Computed values

Compound  Case  Functional  Remark  Ground-state intrinsic atomic orbital charge q_IAO of In [e]
amorphous Al₂O₃ on an amorphous In₃GaZn₂O₈ substrate  In atom (bonded to 5 O at 2.05 to 2.20 Å; 3.5 Å from the defect's centre; 6.6 Å into the amorphous In3GaZn2O8 from the interface) at an O vacancy with added 2 H (charge +4; 5.7 Å into the amorphous In3GaZn2O8 from the interface) in a stack  hybrid DFT (HSE06)  one small model of the interface; includes a wider rearrangement of the stack; the passivant doesn't stay bonded at the defect; the defect has rebonded away from its first site  1.21
amorphous Al₂O₃ on an amorphous InGaZnO₄ substrate  In atom (bonded to 4 O at 2.08 to 2.29 Å and 1 In at 3.00 Å; 2.0 Å from the defect's centre; 6.0 Å into the amorphous InGaZnO4 from the interface) at an O vacancy (charge 0; 6.4 Å into the amorphous InGaZnO4 from the interface) in a stack  hybrid DFT (HSE06)  one small model of the interface  0.74
overlayer of Al₂O₃ on (001)-oriented In₀.₅Ga₀.₅As terminated by arsenic atoms  In atom (bonded to 3 As at 2.55 to 2.56 Å; 4.2 Å from the defect's centre; 5.7 Å into the In0.5Ga0.5As from the interface) at O on As's site with added H (charge +2; 3.0 Å into the In0.5Ga0.5As from the interface) in a stack  hybrid DFT (HSE06)  one small model of the interface; the alloy is an ordered stand-in  0.39
amorphous Al2O3 on amorphous InGaZn4O7  In atom (bonded to 6 O at 2.11 to 2.28 Å; 3.4 Å into the amorphous InGaZn4O7 from the interface) in a stack  hybrid DFT (HSE06)  one small model of the interface  1.14
amorphous InGaZnO₄ capped with amorphous SiO₂ (model no. 2)  In atom (bonded to 5 O at 2.06 to 2.25 Å; 2.7 Å from the defect's centre; 0.3 Å into the amorphous InGaZnO4 from the interface) at an O vacancy with added H (charge +3; 0.4 Å into the amorphous InGaZnO4 from the interface) in a stack  hybrid DFT (HSE06)  one small model of the interface; includes a wider rearrangement of the stack; atoms move off their sites; the passivant doesn't stay bonded at the defect  1.25
amorphous HfO₂ on an amorphous In₃GaZn₂O₈ substrate  In atom (bonded to 4 O at 2.04 to 2.12 Å; 6.2 Å into the amorphous In3GaZn2O8 from the interface) in a stack  hybrid DFT (HSE06)  one small model of the interface  1.22
overlayer of HfO₂ on (001)-oriented InP terminated by indium atoms  In atom (bonded to 2 O at 2.12 to 2.14 Å and 2 P at 2.54 to 2.57 Å; 0.6 Å into the InP from the interface) in a stack  hybrid DFT (HSE06)  one small model of the interface  0.80
overlayer of Al₂O₃ on (001)-oriented InAs terminated by indium atoms  In atom (bonded to 4 As at 2.63 to 2.64 Å; 6.7 Å into the InAs from the interface) in a stack  hybrid DFT (HSE06)  one small model of the interface  0.26
fully strained In₀.₅Ga₀.₅As epilayer on InP(001)  In atom (bonded to 2 P at 2.55 Å and 2 As at 2.62 Å; 0.8 Å into the InP from the interface) in a stack  hybrid DFT (HSE06)  one small model of the interface; the alloy is an ordered stand-in  0.28
amorphous Al₂O₃ on an amorphous InGa₃Zn₂O₈ substrate  In atom (bonded to 5 O at 2.10 to 2.20 Å; 6.7 Å into the amorphous InGa3Zn2O8 from the interface) in a stack  hybrid DFT (HSE06)  one small model of the interface  1.27
overlayer of HfO₂ on (001)-oriented InAs terminated by indium atoms  In atom (bonded to 1 H at 1.76 Å, 1 O at 2.24 Å and 2 As at 2.57 to 2.63 Å; 1.0 Å into the InAs from the interface) in a stack  hybrid DFT (HSE06)  one small model of the interface  0.50